| Formula | Space group | Theory | Theoretical minimum direct energy gap [eV] |
|---|---|---|---|
| SrMgO₂ | #129 | DD-r²SCANH | 6.528 |
| AgLi2AsS4 | I-42m | HISS+SOC | 3.472 |